{"compound": "post-reaction complex of the gas-phase protolysis Rh(CH₂CHCH₂)(CO)₂ + CH₃CH₂OH → Rh(CH₃CH₂O)(CO)₂ + CH₃CHCH₂", "system": "singlet", "method": "ωB97M-V//ωB97X-D3(BJ)", "remark": "not checked against measurements", "enthalpy relative to the separated reactants at 298 K [kJ/mol]": 4.4}
{"compound": "an intermediate of the gas-phase ligand exchange MgCp2 + AlCl3 → MgCpCl + AlCpCl2", "system": "singlet, with both the old and the new bonds", "method": "PBE0-D3(BJ)//ωB97X-D3(BJ)", "remark": "not checked against measurements", "enthalpy relative to the separated reactants at 298 K [kJ/mol]": -125.2}
{"compound": "the reactant complex of the gas-phase abstraction Rh(acac)3 + CH3 → Rh(CH3C(O)CHC(CH2)O)(acac)2 + CH4", "system": "doublet; acac: acetylacetonate", "method": "ωB97M-V//ωB97X-D3(BJ)", "remark": "not checked against measurements", "enthalpy relative to the separated reactants at 298 K [kJ/mol]": -8.4}
{"compound": "the reactant complex of the gas-phase protolysis TiH2F2 + H2 → TiH3F + HF", "system": "singlet", "method": "r2SCAN-D4//ωB97X-D3(BJ)", "remark": "not checked against measurements", "enthalpy relative to the separated reactants at 298 K [kJ/mol]": 1.4}
{"compound": "an intermediate of the gas-phase ligand exchange Rh(hfac)(CO)2 + BH3 → RhH(CO)2 + BH2OC(CF3)(CHC(CF3)(O))", "system": "singlet, with both the old and the new bonds; hfac: hexafluoroacetylacetonate", "method": "r2SCAN-D4//ωB97X-D3(BJ)", "remark": "not checked against measurements", "enthalpy relative to the separated reactants at 298 K [kJ/mol]": -64.6}
{"compound": "the reactant complex of the gas-phase ligand exchange Ga(CH3)3 + SiCl(CH3)3 → Ga(CH3)2Cl + Si(CH3)4", "system": "singlet", "method": "ωB97M-V//ωB97X-D3(BJ)", "remark": "not checked against measurements", "enthalpy relative to the separated reactants at 298 K [kJ/mol]": -26.7}
{"compound": "post-reaction complex of the gas-phase protolysis Rh(CH₃O)₂F₄ + CH₃OH → Rh(CH₃O)₃F₃ + HF", "system": "quartet", "method": "PBE0-D3(BJ)//ωB97X-D3(BJ)", "remark": "not checked against measurements", "enthalpy relative to the separated reactants at 298 K [kJ/mol]": -97.4}
{"compound": "the reactant complex of the gas-phase abstraction Ru(CH3)Cp(CO)2 + Cl → Ru(CH2)Cp(CO)2 + HCl", "system": "doublet", "method": "PW6B95-D3(BJ)//ωB97X-D3(BJ)", "remark": "not checked against measurements", "enthalpy relative to the separated reactants at 298 K [kJ/mol]": -85.5}
{"compound": "reactant complex of the gas-phase abstraction Nb((CH3)3CN)(N(CH3)2)3 + OH → Nb(CH3C(CH2)(CH3)N)(N(CH3)2)3 + H2O", "system": "doublet", "method": "r2SCAN-D4//ωB97X-D3(BJ)", "remark": "not checked against measurements", "enthalpy relative to the separated reactants at 298 K [kJ/mol]": -223.4}
{"compound": "the reactant complex of the gas-phase abstraction IrCl(CO)3 + SiH3 → Ir(CO)3 + SiH3Cl", "system": "doublet", "method": "r2SCAN-D4//ωB97X-D3(BJ)", "remark": "not checked against measurements; strong spin-orbit coupling is left out", "enthalpy relative to the separated reactants at 298 K [kJ/mol]": -149.7}
{"compound": "reactant complex of the gas-phase oxidative addition Ru(PhEt) + HBr → RuH(PhEt)Br", "system": "triplet; PhEt: ethylbenzene", "method": "r2SCAN-D4//ωB97X-D3(BJ) (ωB97X-V for some structures)", "remark": "not checked against measurements", "enthalpy relative to the separated reactants at 298 K [kJ/mol]": -68.6}
{"compound": "intermediate of the gas-phase protolysis Pt(acac)2 + (CH3)3CNH2 → Pt((CH3)3CNH)(acac) + Hacac", "system": "singlet, whose only reacting bonds are the old H-N and the new Pt-N, off the path; Hacac: acetylacetone (enol), acac: acetylacetonate", "method": "r2SCAN-D4//ωB97X-D3(BJ)", "remark": "not checked against measurements", "enthalpy relative to the separated reactants at 298 K [kJ/mol]": -62.9}